Calculated properties

Q: What does r²SCAN give for BaHf2CuP4 in Cmcm?
A: The size of the Hf NMR quadrupolar coupling CQ is 191 MHz, the frequency of the uppermost Hf NQR line is 40.4 MHz, the Cu-site Vzz is -2.34 ×10²¹ V/m², the η of the EFG at Cu is 0.76, the size of the Cu NMR quadrupolar coupling CQ is 12.4 MHz and the frequency of the uppermost Cu NQR line is 6.79 MHz.

Q: What does r2SCAN+rVV10 give for Ba2InBi2 in P4/mbm?
A: The size of the In NMR quadrupolar coupling CQ is 186 MHz, the frequency of the uppermost In NQR line is 31.0 MHz, the Bi-site Vzz is 73.7 ×10²¹ V/m², the η of the EFG at Bi is 0.95, the size of the Bi NMR quadrupolar coupling CQ is 752 MHz and the frequency of the uppermost Bi NQR line is 116 MHz.